Crystal & Space group & Functional & Volume per atom [Å³/atom] \\
\hline
Nd$_{2}$RhSi$_{3}$ & #191 & r²SCAN+rVV10 & 20 \\